the reaction CH2CHCO* → CHCHCO* + H* on Ru(0001)
functional: harmonic transition-state theory on optB88-vdW//rev-vdW-DF2
remark: the same calculation in rev-vdW-DF2 missed its lab check on barriers
lg(k<sub>fwd</sub>/s⁻¹) at 200 °C: 11.5
lg(k<sub>fwd</sub>/s⁻¹) at 300 °C: 11.8
lg(k<sub>fwd</sub>/s⁻¹) at 400 °C: 12.0
log10 of the reverse rate constant in s⁻¹ at 300 °C, per site at unit coverages: 8.1

reaction Si(CH3)2(N(CH3)2)* → Si(CH3)(N(CH3)2)* + CH3* on Mo(110)
functional: harmonic transition-state theory on r²SCAN+rVV10//rev-vdW-DF2
remark: the same calculation in rev-vdW-DF2 missed its lab check on barriers
lg(k<sub>fwd</sub>/s⁻¹) at 200 °C: 6.9
lg(k<sub>fwd</sub>/s⁻¹) at 300 °C: 8.0
lg(k<sub>fwd</sub>/s⁻¹) at 400 °C: 8.7
log10 of the reverse rate constant in s⁻¹ at 300 °C, per site at unit coverages: 2.9

reaction O2* → 2 O* on Mo/Si-terminated tetragonal MoSi2(110)
functional: harmonic transition-state theory on rev-vdW-DF2
remark: this method missed its lab check on barriers; it probably has a faster way to split; the saddle is mainly another motion than the bond's breaking
lg(k<sub>fwd</sub>/s⁻¹) at 200 °C: 11.7
lg(k<sub>fwd</sub>/s⁻¹) at 300 °C: 11.9
lg(k<sub>fwd</sub>/s⁻¹) at 400 °C: 12.0
log10 of the reverse rate constant in s⁻¹ at 300 °C, per site at unit coverages: -23.9
log10 of the reactive uptake coefficient per gas-surface collision at T = 300 °C: 0.0

CH<sub>3</sub>N(CH<sub>3</sub>)CH<sub>2</sub>C(CH<sub>3</sub>)O loss from surface-bound Ni(CH<sub>3</sub>N(CH<sub>3</sub>)CH<sub>2</sub>C(CH<sub>3</sub>)O), with both fragments remaining adsorbed, on Ni/Si-terminated NiSi(111)
functional: harmonic transition-state theory on optB88-vdW//rev-vdW-DF2
remark: the same calculation in rev-vdW-DF2 missed its lab check on barriers; the barrier may be too low, as DFT didn't follow the whole path
lg(k<sub>fwd</sub>/s⁻¹) at 200 °C: 5.4
lg(k<sub>fwd</sub>/s⁻¹) at 300 °C: 6.7
lg(k<sub>fwd</sub>/s⁻¹) at 400 °C: 7.7
log10 of the reverse rate constant in s⁻¹ at 300 °C, per site at unit coverages: 4.6

reaction Al(CH3CH(CH2)CH3)2(N(CH3)2)* → Al(CH3CH(CH2)CH3)2* + N(CH3)2* on Al-terminated Al3Ta(110)
functional: harmonic transition-state theory on rev-vdW-DF2
remark: this method missed its lab check on barriers
lg(k<sub>fwd</sub>/s⁻¹) at 200 °C: 6.1
lg(k<sub>fwd</sub>/s⁻¹) at 300 °C: 7.4
lg(k<sub>fwd</sub>/s⁻¹) at 400 °C: 8.4
log10 of the reverse rate constant in s⁻¹ at 300 °C, per site at unit coverages: 7.9
log10 of the reactive uptake coefficient per gas-surface collision at T = 300 °C: 0.0

Ir(acac)(CO)<sub>2</sub>* → Ir(CO)<sub>2</sub>* + acac* on Ir(111), acac: acetylacetonate
functional: harmonic transition-state theory on rev-vdW-DF2
remark: this method missed its lab check on barriers; a much lower path may exist; DFT didn't follow the whole path
lg(k<sub>fwd</sub>/s⁻¹) at 200 °C: 0.5
lg(k<sub>fwd</sub>/s⁻¹) at 300 °C: 2.6
lg(k<sub>fwd</sub>/s⁻¹) at 400 °C: 4.1
log10 of the reverse rate constant in s⁻¹ at 300 °C, per site at unit coverages: 5.5
log10 of the reactive uptake coefficient per gas-surface collision at T = 300 °C: 0.0

transfer of one hydrogen atom from adsorbed Mo(NH<sub>2</sub>)Cl<sub>4</sub> to the Mo/N-terminated β-Mo<sub>2</sub>N(001) surface to leave adsorbed Mo(NH)Cl<sub>4</sub>
functional: harmonic transition-state theory on r²SCAN+rVV10//rev-vdW-DF2
remark: the same calculation in rev-vdW-DF2 missed its lab check on barriers; may include the slab's own magnetism
lg(k<sub>fwd</sub>/s⁻¹) at 200 °C: -2.3
lg(k<sub>fwd</sub>/s⁻¹) at 300 °C: 0.4
lg(k<sub>fwd</sub>/s⁻¹) at 400 °C: 2.3

the reaction TiI2* → TiI* + I* on Si-terminated C54-TiSi2(111)
functional: harmonic transition-state theory on RPBE//rev-vdW-DF2
lg(k<sub>fwd</sub>/s⁻¹) at 200 °C: 10.3
lg(k<sub>fwd</sub>/s⁻¹) at 300 °C: 10.7
lg(k<sub>fwd</sub>/s⁻¹) at 400 °C: 10.9
log10 of the reverse rate constant in s⁻¹ at 300 °C, per site at unit coverages: 10.8

the reaction Al(CH3CH(CH2)CH3)3* + CoCl2* → Al(CH3CH(CH2)CH3)3Cl* + CoCl* on Al/Co-terminated CoAl(110)
functional: harmonic transition-state theory on r²SCAN+rVV10//rev-vdW-DF2
remark: the same calculation in rev-vdW-DF2 missed its lab check on barriers; the energy of spin polarization is rev-vdW-DF2's; the program warned about an electronic state; may be too high, as its change with spin is borrowed; only an estimate, as no saddle converged; the slab's lower magnetic state isn't used
log10 of the forward rate constant in s⁻¹ at 200 °C, per site at unit coverages: 10.5
log10 of the forward rate constant in s⁻¹ at 300 °C, per site at unit coverages: 10.8
log10 of the forward rate constant in s⁻¹ at 400 °C, per site at unit coverages: 11.0
log10 of the reverse rate constant in s⁻¹ at 300 °C, per site at unit coverages: 12.7

the reaction C2* → 2 C* on Al/Ni-terminated NiAl(110)
functional: harmonic transition-state theory on RPBE//rev-vdW-DF2
remark: a much lower path may exist
lg(k<sub>fwd</sub>/s⁻¹) at 200 °C: -9.2
lg(k<sub>fwd</sub>/s⁻¹) at 300 °C: -5.4
lg(k<sub>fwd</sub>/s⁻¹) at 400 °C: -2.6
log10 of the reverse rate constant in s⁻¹ at 300 °C, per site at unit coverages: -1.9

conversion of IrF* + H* to Ir* + HF* on the Si termination of IrSi(011) (cell axes b < a < c)
functional: harmonic transition-state theory on optB88-vdW//rev-vdW-DF2
remark: the same calculation in rev-vdW-DF2 missed its lab check on barriers; the saddle is only one stage's, and another may be higher; DFT didn't follow the whole path
log10 of the forward rate constant in s⁻¹ at 200 °C, per site at unit coverages: 5.3
log10 of the forward rate constant in s⁻¹ at 300 °C, per site at unit coverages: 6.6
log10 of the forward rate constant in s⁻¹ at 400 °C, per site at unit coverages: 7.4
log10 of the reverse rate constant in s⁻¹ at 300 °C, per site at unit coverages: 11.4

the reaction N2* → 2 N* on Rh(111) precovered with 7.9 NH per nm², 1.01 nm² cell
functional: harmonic transition-state theory on rev-vdW-DF2
remark: this method missed its lab check on clean surfaces' barriers; the layer rearranges into a higher form than its reference, and a lower one may exist
lg(k<sub>fwd</sub>/s⁻¹) at 200 °C: -24.1
lg(k<sub>fwd</sub>/s⁻¹) at 300 °C: -17.8
lg(k<sub>fwd</sub>/s⁻¹) at 400 °C: -13.4
log10 of the reverse rate constant in s⁻¹ at 300 °C, per site at unit coverages: -1.9
log10 of the reactive sticking coefficient at 300 °C, neglecting site blocking by the layer: -31.4